DFT results

bond cleavage in C₂H₅* yielding C₂H₄* and H* on the Co/Si-terminated (100) facet of CoSi decorated with Si adatoms at 15.4 nm⁻² (1.17 nm² surface supercell) was studied in harmonic transition-state theory on RPBE//rev-vdW-DF2 (remark: the surface itself rearranges; the layer rearranges into a higher form than its reference, and a lower one may exist), where its lg(k_fwd/s⁻¹) at 200 °C equals -4.3, its lg(k_fwd/s⁻¹) at 300 °C equals -1.3, its lg(k_fwd/s⁻¹) at 400 °C equals 0.8 and its log10 of the reverse rate constant in s⁻¹ at 300 °C, per site at unit coverages equals -0.8.
Within RPBE//rev-vdW-DF2, an atomic H overlayer on Si-terminated IrSi(011), with axes b < a < c (1.57 nm² surface supercell) (remark: not checked against measurements) is found to have a mean formation energy per adsorbate at 0.6 per nm², against H₂(g) of -0.23 eV, a mean formation energy per adsorbate at 7.6 per nm², against H₂(g) of -0.37 eV, a mean formation energy per adsorbate at 10.2 per nm², against H₂(g) of -0.39 eV, a mean formation energy per adsorbate at 12.7 per nm², against H₂(g) of -0.33 eV and a mean formation energy per adsorbate at 17.8 per nm², against H₂(g) of -0.19 eV.
SiF(CH₃)₂(ads) → SiFCH₃(ads) + CH₃(ads) on Mo(110) was studied in r²SCAN+rVV10//rev-vdW-DF2 (remark: not checked against measurements), where its reaction energy at infinite separation of the adsorbed species equals -0.31 eV.
the gas-phase dissociation AlH3(CO) → AlH2(CO) + H was studied in ωB97M-V//ωB97X-D3(BJ) (remark: not checked against measurements), where its bond dissociation energy at 0 K equals 3.24 eV.
the reaction SiF2I* → SiF2* + I* on Si-terminated NbSi2(10-12) was studied in r²SCAN+rVV10//rev-vdW-DF2 (remark: not checked against measurements), where its reaction energy at infinite separation of the adsorbed species equals -0.44 eV.
Oxygen on the nitrogen site (ON) in β-Si₃N₄ in P6₃/m (on N bonded to 3 Si at 1.73 Å on average, magnetization 0 μB per cell at charge +1 and 1 μB per cell at charge 0) was studied in r2SCAN (remark: one charge is never the lowest (negative U); this method missed its lab check), where its trap level Et − Ev (0/+1) equals 3.44 eV and its trap depth Ec − Et (0/+1) equals 1.55 eV.
Al(CH3) adsorbed on Al/Co-terminated CoAl(110) was studied in optB88-vdW//rev-vdW-DF2 (remark: the same calculation in rev-vdW-DF2 missed its lab check), where its E_f [reference phases: Al(s), CH₄(g), H₂(g)] equals -1.01 eV.
Within DD-PBE0, H_i in a-In-Ga-Zn-O (In:Ga:Zn = 3:1:2) (sample #7 (168 atoms), Fermi level at the CBM, relative to ½H₂) (remark: a learned potential made the glass; not checked against measurements; includes a lasting rearrangement of the glass) is found to have a formation energy of a hydroxyl with two nearby trapped electrons at the most stable site in charge state -1 of -0.35 eV.
CH₃CH(CH₃)NH₂* dissociation to CH₃C(CH₃)NH₂* + H* at the (111) surface of rhodium was studied in RPBE//rev-vdW-DF2 (remark: not checked against measurements), where its reaction energy at infinite separation of the adsorbed species equals 0.31 eV.
the gas-phase dissociation Si(NMe2)3(NEtMe) → Si(NMe2)3 + NEtMe was studied in r²SCAN-D4//ωB97X-D3(BJ) (remark: not checked against measurements), where its bond dissociation energy at 0 K equals 3.80 eV.
the Pt_Ni substitutional defect 4.4 Å beneath the Ni-terminated (100) surface of δ-Ni₂Si (lattice constants ordered b < a < c) was studied in r²SCAN+rVV10 on rescaled rev-vdW-DF2 geometries (remark: the same calculation in rev-vdW-DF2 missed its lab check on pure metals; the clean slab may be magnetic), where its formation energy of substitutional Pt on the Ni site, referenced to solid Pt and ferromagnetic solid Ni equals 0.01 eV.
Within r²SCAN on HSE06 geometries, the gallium–nitrogen complex (GaSi–NO) in α-quartz SiO₂ in P3₂21 (charge -1, spin 1/2, about C1 symmetry, nucleus: Ga with 3 O at 1.81 Å and 1 N at 1.87 Å, part of the defect, 1.87 Å from the atom with the most spin) is found to have a ⁶⁹Ga quadrupole coupling constant of -14.6 MHz and a Voronoi spin population of the atom of 0.000 electrons.